Computed values

Task: estimate the PBE result for C15 Co₂Hf (space group Fd-3m).
Answer: calculated density 12.06 g/cm3, formation energy ΔE_cp relative to the most competing phases -58 meV atom⁻¹, energy of cohesion 5.85 eV per atom and DOS(E_F) 1.40 per eV per atom

Q: What does PBE give for BaZn2As2 (space group P-3m1)?
A: The calculated density is 5.64 g/cm3, the formation energy ΔE_cp relative to the most competing phases is 31 meV atom⁻¹ and the energy of cohesion is 2.67 eV per atom.

Task: estimate the PBEsol result for AlAuLa (space group Imm2).
Answer: calculated density 8.83 g/cm3 and DOS(E_F) 0.63 per eV per atom

Q: What does r2SCAN+U give for F₃KV (space group C222₁)?
A: The calculated density is 3.33 g/cm3 and the formation energy ΔE_cp relative to the most competing phases is 47 meV atom⁻¹.